DFT results

At the transition-state theory on HSE06-D3(BJ)//r2SCAN+rVV10 level, the reaction O-H* + Ru(tmm)(CO)3 → O-Ru(CO)3(tmm·H)* (Ru(tmm)(CO)3 = tricarbonyl(trimethylenemethane)ruthenium) on amorphous SiO2 with 4.1 OH per nm² (1.45 nm² cell, gas at 10 Pa) (remark: r2SCAN+rVV10 missed its lab check on sticking probabilities; one patch of a glass that a learned potential made; the product can fall back, so it assumes a further step that takes 1 s; the reference surface relaxed to a lower form; the slab has a lower form) shows a log10 of the net turnover frequency in s⁻¹ at 150 °C, neglecting competing reactions of -3.0, a log10 of the net turnover frequency in s⁻¹ at 250 °C, neglecting competing reactions of -4.9, a log10 of the net turnover frequency in s⁻¹ at 350 °C, neglecting competing reactions of -6.4 and a log10 of the net turnover frequency in s⁻¹ at 450 °C, neglecting competing reactions of -7.5.
At the DFT-r2SCAN level, a Zn atom (neighbours O at 1.94, 1.95 and 1.96 Å; H at 1.75 Å; nearest metal Ga at 2.88 Å; 1.75 Å from the defect) at interstitial H (charge 0; as H on metal; nearest metals Zn at 1.7 Å, Zn at 1.7 Å, Ga at 2.8 Å, Zn at 2.8 Å and Zn at 3.1 Å) in amorphous In-Ga-Zn oxide (In:Ga:Zn = 1:3:6) (remark: a learned potential made the glass; the structure isn't a minimum in HSE06; the isotropic part lacks core polarization; this form is never the stable one in HSE06) shows a ⁶⁷Zn Fermi contact coupling constant of -27.9 MHz, a principal ⁶⁷Zn hyperfine coupling constant of smallest magnitude of -12.3 MHz, a ⁶⁷Zn hyperfine coupling Ayy (intermediate-magnitude principal value) of -34.9 MHz and a largest-magnitude principal value of the ⁶⁷Zn hyperfine tensor of -36.5 MHz.
At the DFT-HSE06 level, interstitial Cu in monoclinic HfO2 (P21/c) (in its lowest form at each charge) (remark: not checked against measurements) shows a relaxation volume at charge -1, Fermi level at the top of the valence band of 10.6 Å3, a relaxation volume in charge state -1 with the Fermi level at the conduction band minimum of 10.6 Å3, a change in formation energy per unit tensile biaxial strain in the (001) plane for charge state -1 with the Fermi level at the valence band maximum of -215 meV/% and a strain derivative of the defect formation energy under uniaxial tension along [100], charge state -1, Fermi level at the VBM of -135 meV/%.
According to DFT-HSE06, V_O near the SiO2/Si3N4 interface (0.2 Å from interface 1 in a-Si3N4, coordinated by 2 Si) (remark: one site in one model; one charge is only metastable; the glass itself may hold the carrier; the defect moves or rebonds away from this site; not converged with the cell's size; this method missed its lab check) has a thermodynamic transition level ε(+2/0) relative to the valence band maximum of amorphous Si3N4 of -0.19 eV, a depth of the (+2/0) defect level below the conduction band edge of amorphous Si3N4 of 4.64 eV, a thermodynamic transition level ε(+2/0) relative to the valence band maximum of amorphous SiO2 of 2.23 eV and a depth of the (+2/0) defect level below the conduction band edge of amorphous SiO2 of 5.25 eV.
According to DFT-r2SCAN, interstitial H in amorphous InGaZnO4 (cooled at 270 K/ps) (32 sampled sites that can trap electrons, Fermi level at the conduction band minimum) (remark: a learned potential made the glass) has a proportion of sites with a stable charge of +1 of 100 %.
At the DFT-r2SCAN level, the 13 non-hydroxyl O atoms (those within 4 Å of the defect) at interstitial H (charge -1; as a hydroxyl; nearest metals In at 2.6 Å, In at 2.7 Å, Ga at 2.8 Å, In at 2.8 Å and In at 3.0 Å) in non-crystalline In-Ga oxide of metal composition In:Ga = 1:1 (remark: not checked against measurements; a learned potential made the glass; the structure isn't a minimum in HSE06; metals trap two of the electrons, and in HSE06 such forms are almost never as stable as charge +1; includes a lasting rearrangement of the glass; without the cell's charged background, about 0.2 eV higher per unit of positive charge) shows a mean initial-state ΔEB(O 1s) relative to the same atoms with no defect of -0.01 eV.
At the ωB97M-V/SMD//B3LYP-D4 level, the third intermediate in the aqueous oxidation of the Si-Si bond of Si(SiH3)2F-SiH3 (a cluster model of silicon) by HO2⁻ (3 further explicit waters, etchant at 1 mol/L, multistep oxidation; at this point: adduct) shows a bond order (Wiberg) of the Si–Si linkage to the departing fragment of 0.93, an IAO-derived charge of the silicon center of 0.60 e, a partial charge on the leaving silicon from intrinsic atomic orbital analysis of 0.35 e and a Wiberg bond index of the newly formed Si–O bond of 0.44.
At the B2GP-PLYP-D3(BJ)//ωB97X-D3(BJ) level, gaseous SiBr2I (name: dibromoiodosilyl radical) shows an adiabatic ionisation potential (AIP) of 7.42 eV.
According to HSE06 on r2SCAN+rVV10 geometries, a 4-layer stack of H-MoTe2 in AbA BcB AbA BcB stacking (stacking listed bottom to top, anions in uppercase) (remark: not checked against measurements) has a layer 1 contribution to the CBM (layers counted from the bottom) of 15 %, a layer 2 contribution to the CBM (layers counted from the bottom) of 30 %, a layer 3 contribution to the CBM (layers counted from the bottom) of 41 % and a layer 4 contribution to the CBM (layers counted from the bottom) of 13 %.
According to PBEsol on r2SCAN+rVV10 geometries, free-standing wz-AlN(11-20) (bulk space group P6_3mc, thickness of 10 cation layers) (after adsorption of 1 HF per 27 Å² on each of the two surfaces) (remark: not checked against measurements) has a γ_surf (mean of both faces, relative to the crystal and free HF at 0 K) of 0.68 J m-2, a ΔE vs. bulk WZ (P63mc) + free HF at 0 K of 112.7 meV per cation and an average adsorption energy E_ads per HF molecule, referenced to the clean slab (negative if favourable) of -2.946 eV.
At the DD-PBE0 on HSE06 geometries level, C on O's site in MgO (Fm-3m) (charge +2, spin 1, about C2v symmetry, nucleus: Mg with 5 O at 2.01 to 2.14 Å and 1 C at 2.29 Å, 2.29 Å from the atom with the most spin, mean of 2 alike) (remark: this charge is never the stable one; the isotropic part lacks core polarization) shows a ²⁵Mg isotropic hyperfine coupling constant of -5.09 MHz and a ²⁵Mg axial hyperfine parameter b (A∥ = a + 2b) of -1.04 MHz.
At the r2SCAN ΔSCF on HSE06 geometries level, an O atom (bonded to 2 Si at 1.62 to 1.64 Å with an angle of 135°; 5.5 Å from the defect's centre; 3.7 Å into the amorphous SiO2 from the interface) at an O vacancy (charge -1; spin moment 1 μB; 0.5 Å into the monoclinic HfO2 from the interface) in a stack of m-phase HfO2(001) on an amorphous SiO2 layer (remark: atoms' shifts narrowly missed their lab check; one small model of the interface; the mean of any spin-split line; includes this model's interface dipole) shows an EB(O 1s) − mean EB(O 1s, interior of defect-free monoclinic HfO2) of 1.35 eV.
According to DFT-HSE06, C at an interstitial site in Ge4Se3S (P-1) (alloy with ordered site occupancies) (remark: a lower state may be missing; a charge may not be stable; this method missed its lab check) has a charge-state transition level (2+/0) referenced to the VBM of 0.28 eV and a charge-state transition level (2+/0) under the CBM of 1.19 eV.
At the ωB97X-D3(BJ) level, gaseous InCl3(NCMe)⁻ (doublet, in loosely held pieces, anion of: (acetonitrile)trichloroindium) shows a zero-point energy correction of 1.339 eV.
At the DFT (LDA) level, polar orthorhombic (Pca21) ZrO2 with Gd on 3.12% of the cation sites, Ga on 3.12% of the cation sites and compensating vacancies on 1.56% of the O sites (stress-free, one quasi-random Zr30GdGaO63 cell, single domain, axis 1 the long one and 3 along the polarization as counted from fluorite) (remark: not checked against measurements) shows an elastic constant C11 of 352 GPa, an elastic constant C22 of 395 GPa, an elastic constant C33 of 384 GPa, an elastic constant C23 of 139 GPa, an elastic constant C13 of 125 GPa and an elastic constant C12 of 163 GPa.
According to r2SCAN+rVV10, an unsupported 5-cation-layer (111) slab cleaved from ferroelectric o-ZrO2 (Pca21) (polar axis: c, adsorbed H2O: 6 per face, cell area: 46 Å²) (remark: not checked against measurements) has a projection of the mid-slab polar displacement onto its bulk direction, normalized by the bulk magnitude of 72 %, a size of the in-plane polar shift between the cation and anion sublattices in the middle of the film of 0.210 angstrom and a u_cation − u_anion at the slab center, projected on the normal pointing to the positive face of 0.064 angstrom.
According to PBEsol ΔSCF on HSE06 geometries, an added O atom (bonded to 3 Hf at 2.02 to 2.24 Å; 0.8 Å into the amorphous HfO2 from the SiO2/HfO2 interface nearest the channel's lower face) at interstitial O (charge -2; 0.8 Å into the amorphous HfO2 from the SiO2/HfO2 interface nearest the channel's lower face) in a stack of HfO2/SiO2 on a (110)-oriented silicon substrate (remark: atoms' shifts narrowly missed their lab check; one small model of the interface; includes a wider rearrangement of the stack; includes this model's interface dipole) has an EB(O 1s) − mean EB(O 1s, interior of defect-free a-SiO2 on the upper channel face) of -2.08 eV, an initial-state part of the O 1s shift (relative to the mean line inside the amorphous SiO2 on the channel's upper face without the defect) of -0.94 eV and a final-state (screening) part of the O 1s shift (relative to the mean line inside the amorphous SiO2 on the channel's upper face without the defect) of -1.14 eV.
At the PBE0-D3(BJ)//ωB97X-D3(BJ) level, the gas-phase dissociative ionization e⁻ + GaCl(NEt2) → GaCl⁺ + NEt2 + 2 e⁻ (remark: not checked against measurements) shows a thermochemical threshold Eth(0 K) of 10.62 eV.
According to optB86b-vdW, an antiparallel bilayer of SnS2 in AbC AcB stacking (at -4% biaxial strain, sites lettered from the bottom, anions in capitals) (remark: not checked against measurements) has a calculated electronic band gap of 1.22 eV.
At the RPBE//rev-vdW-DF2 level, metal–ligand bond scission in the adsorbed Ru(acac)3 precursor giving surface-bound Ru(acac)2 and acac species on Ru(0001) (acac: acetylacetonate) (remark: an adsorbed state has a lower form, perhaps behind a barrier; DFT didn't follow the whole path; the reactant is unbound in this method, so this means little) shows an activation energy from the adsorbed reactant of 0.28 eV.
According to r2SCAN on r2SCAN+rVV10 geometries, an O atom (in C12H27HfO3; bonded to C and Hf; accepting an H bond from N; one of 3 alike) of the adsorbed product of the step N-H* + Hf(OtBu)4 → N-Hf(OtBu)3* + tBuOH on NH2/NH-terminated β-Si3N4(0001) with 6.0 NH2 nm⁻² and 6.0 NH nm⁻² (adsorbate coverage of 0.67 per nm²) (remark: the product may have lower forms) has a Q_Bader of O (ground state) of -1.24 e, a Bader charge on core-ionised O, counting the hole's positive charge of -0.73 e, a screening electrons gained by the adsorbate with the core hole (Bader count, which overstates charge transfer) of 0.15 and an initial-state O 1s CLS range over like atoms (max − min) of 0.12 eV.
According to RPBE//r2SCAN+rVV10, the reaction 1/2 F2(g) → F(surface) on initially bare NiAl(110), after adsorbing 1.1 F per nm² (0.92 nm² cell) (remark: r2SCAN+rVV10 missed its lab check) has an average reaction energy from zero to this coverage of -3.42 eV.
At the r2SCAN-D4//ωB97X-D3(BJ) level, the gas-phase dissociative ionization e⁻ + SiH(NHtBu) → Si(NHtBu)⁺ + H + 2 e⁻ (remark: not checked against measurements) shows a thermochemical threshold Eth(0 K) of 9.44 eV.
According to RPBE ΔSCF on r2SCAN+rVV10 geometries, an O atom (bonded to N, and to Ti of the surface) of intact adsorbed NO on pristine TiN (100) facet (adsorbate coverage of 0.86 per nm²) (remark: not checked against measurements) has a ΔEB(O 1s) relative to O bound to 2 H in H2O(g), with the adsorbate-free work function φ added to the Fermi-referenced EB of -5.98 eV.